CdInSbS (R3m), (11-20) surface, 4.4 Å film by LDA → ionization energy 5.55 eV
Zr5HfN3 (Cmmm), neutral Hf monovacancy (V_Hf), cell size N_atoms = 36 by r²SCAN+SOC → near-Fermi-level density of states (DOS, window half-width ≈ 0.4 eV) 0.533 states/eV per atom
BiSnAu (F-43m), (110) slab, 9.7 Å thick film by r²SCAN+SOC → surface energy γ 0.35 J/m^2
MoCuO4-III, (001) slab, 11.6 Å thick film by r²SCAN (remark: not the ground state) → conduction band minimum below the vacuum level 6.25 eV